Simulation summary

formula; symmetry; method; highest mode slope [cm-1/GPa]; highest mode Gruneisen parameter; least Gruneisen parameter of modes from 50 cm-1; bulk modulus [GPa]
Lu2Pd2Pb; P4/mbm; r2SCAN; 3.2; 1.79; 0.8; 96
B-Ta2O5; C2/c; r2SCAN; 2.4; 0.33; -0.9; 129
La4MnOSe6; P63mc; r2SCAN; 7.7; 1.50; 0.8; 67
ZrAl3-type MnPd3; -; r2SCAN; 3.4; 2.51; 2.3; 162